DFT results

## Ca1 Cd4 Pd2 Si2 Sr1 (C2)
r2SCAN meta-GGA results
average distance from the Cd site to its first coordination shell: 2.744 Å

## Cd3GeO4 (P1), on the lattice of Hg3GeO4
r2SCAN meta-GGA results
remark: doubtful: a label or description may not fit the structure that was computed
average distance from the Cd site to its first coordination shell: 2.149 Å

## Cd3 Si2 Y2 (C2/m)
r2SCAN meta-GGA results
average distance from the Cd site to its first coordination shell: 3.054 Å

## Cd6SSeTe4 (Cm)
DFT (PBEsol) results
average distance from the Cd site to its first coordination shell: 2.774 Å